DFT results

Cu₂In₃Sn (space group Fmm2, orthorhombic); r2SCAN; B0: 74 GPa